Simulation summary

Calculations on the Al 2p core level of rhombohedral Al8Cr5 (space group R3m) (reference: aluminium, in space group 225) with r²SCAN yield a XPS binding energy referenced to EF of 72.42 eV, a XPS chemical shift of -0.28 eV, an initial-state CLS of -0.43 eV and a final-state contribution to the CLS of 0.15 eV.
Calculations on the Si 2p core level of tetragonal B2Fe5Si (space group I4/mcm) (reference: silicon, in space group 227) with r²SCAN yield a XPS binding energy referenced to EF of 98.80 eV, a XPS chemical shift of 0.01 eV, an initial-state CLS of 0.21 eV and a final-state contribution to the CLS of -0.20 eV.
Calculations on the Ni 2p core level of Mg2Ni (space group I4/mcm) (reference: NiAl, in space group 221) with r²SCAN yield a XPS binding energy referenced to EF of 852.09 eV, a XPS chemical shift of -0.71 eV, an initial-state CLS of -0.67 eV and a final-state contribution to the CLS of -0.03 eV.
With r²SCAN, we obtain for the Te 3d core level of 1T-CoTe2 (reference: NiTe2, in space group 164) a XPS binding energy referenced to EF of 572.38 eV, a XPS chemical shift of -0.24 eV, an initial-state CLS of -0.35 eV and a final-state contribution to the CLS of 0.11 eV.